DFT results

[r2SCAN+rVV10//rev-vdW-DF2] the reaction Ru(hfac)2(CO)2* + O* → Ru(CF3C(O)CC(CF3)O)(hfac)(CO)2* + OH* on Ru(0001), hfac: hexafluoroacetylacetonate (remark: the same calculation in rev-vdW-DF2 missed its lab check): activation barrier from the separately adsorbed reactants = 2.70 eV